Calculated properties

[rev-vdW-DF2] surface reaction HCOOH(ads) → HCO(ads) + OH(ads) on CO-covered Mo(110) (7.1 CO per nm²), periodic surface cell of 1.12 square nanometres: C-O bond length in the transition state (breaking bond) = 1.91 Å, magnitude of the imaginary frequency at the transition state in the rigid-slab approximation = 281 cm⁻¹, Bader charge on the adsorbate in the transition state (net) = -0.92 e, ZPE correction to Ea,fwd = -0.07 eV
[rev-vdW-DF2] CH3O* → CH3* + O* on the Al-terminated D0₂₃ ZrAl3(110) surface: C-O bond length in the transition state (breaking bond) = 2.11 Å, magnitude of the imaginary frequency at the transition state in the rigid-slab approximation = 428 cm⁻¹, Bader charge on the adsorbate in the transition state (net) = -1.41 e, ZPE correction to Ea,fwd = -0.14 eV
[rev-vdW-DF2] the reaction COH* → OH* + C* on Al-terminated Ni2Al3(10-11): C-O bond length in the transition state (breaking bond) = 1.81 Å, magnitude of the imaginary frequency at the transition state in the rigid-slab approximation = 304 cm⁻¹, Bader charge on the adsorbate in the transition state (net) = -2.65 e, ZPE correction to Ea,fwd = -0.02 eV